First-principles data

* La<sub>5</sub>MgGa<sub>4</sub> in P4/mmm, tetragonal: DFT-r2SCAN average volume of lanthanum atoms by Bader partitioning 26.1 Å3, average volume of magnesium atoms by Bader partitioning 29.0 Å3, average volume of gallium atoms by Bader partitioning 29.6 Å3
* Sr<sub>2</sub>NiPt in R3m, rhombohedral: r²SCAN+rVV10 average volume of strontium atoms by Bader partitioning 34.7 Å3, average volume of nickel atoms by Bader partitioning 20.3 Å3, average volume of platinum atoms by Bader partitioning 31.5 Å3
* Zr<sub>2</sub>AgAl in Pmmm, orthorhombic: DFT-r2SCAN average volume of zirconium atoms by Bader partitioning 17.1 Å3, average volume of silver atoms by Bader partitioning 23.9 Å3, average volume of aluminum atoms by Bader partitioning 19.9 Å3
* HfZrZn<sub>2</sub> in P4/mmm, tetragonal: DFT-r2SCAN average volume of hafnium atoms by Bader partitioning 16.7 Å3, average volume of zirconium atoms by Bader partitioning 16.9 Å3, average volume of zinc atoms by Bader partitioning 19.2 Å3
* La<sub>2</sub>CuSn<sub>3</sub> in Cm, monoclinic: DFT-r2SCAN average volume of lanthanum atoms by Bader partitioning 24.7 Å3, average volume of copper atoms by Bader partitioning 18.9 Å3, average volume of tin atoms by Bader partitioning 30.1 Å3
* YPtIn<sub>5</sub> in P4/mmm, tetragonal: DFT-r2SCAN average volume of yttrium atoms by Bader partitioning 16.9 Å3, average volume of platinum atoms by Bader partitioning 25.1 Å3, average volume of indium atoms by Bader partitioning 24.3 Å3
* C<sub>6</sub>H<sub>5</sub>NS<sub>4</sub> in P2<sub>1</sub>/c, monoclinic: r²SCAN+rVV10 average volume of carbon atoms by Bader partitioning 10.1 Å3, average volume of hydrogen atoms by Bader partitioning 5.7 Å3, average volume of nitrogen atoms by Bader partitioning 21.0 Å3, average volume of sulfur atoms by Bader partitioning 25.5 Å3
* C<sub>9</sub>H<sub>13</sub>CuIN<sub>9</sub>S<sub>3</sub> in P-1, triclinic: r²SCAN+rVV10 average volume of copper atoms by Bader partitioning 14.1 Å3, average volume of carbon atoms by Bader partitioning 8.4 Å3, average volume of nitrogen atoms by Bader partitioning 12.5 Å3, average volume of hydrogen atoms by Bader partitioning 5.9 Å3, average volume of sulfur atoms by Bader partitioning 25.8 Å3, average volume of iodine atoms by Bader partitioning 56.1 Å3
* Zr<sub>6</sub>Pd<sub>5</sub>Zn in P-1, triclinic: DFT-r2SCAN average volume of zirconium atoms by Bader partitioning 15.3 Å3, average volume of palladium atoms by Bader partitioning 22.7 Å3, average volume of zinc atoms by Bader partitioning 19.0 Å3
* α-FeSO4 in Cmcm: r²SCAN+U average volume of iron atoms by Bader partitioning 9.7 Å3, average volume of sulfur atoms by Bader partitioning 3.5 Å3, average volume of oxygen atoms by Bader partitioning 14.1 Å3
* Al<sub>2</sub>Te<sub>2</sub>IBr in Cm, monoclinic: r²SCAN+rVV10 average volume of aluminum atoms by Bader partitioning 7.6 Å3, average volume of tellurium atoms by Bader partitioning 51.2 Å3, average volume of iodine atoms by Bader partitioning 51.2 Å3, average volume of bromine atoms by Bader partitioning 43.9 Å3
* TaVMn<sub>2</sub>Ir<sub>2</sub>Al<sub>2</sub> in P-4m2, tetragonal: DFT-r2SCAN average volume of tantalum atoms by Bader partitioning 12.4 Å3, average volume of vanadium atoms by Bader partitioning 9.2 Å3, average volume of manganese atoms by Bader partitioning 13.3 Å3, average volume of iridium atoms by Bader partitioning 24.4 Å3, average volume of aluminum atoms by Bader partitioning 5.0 Å3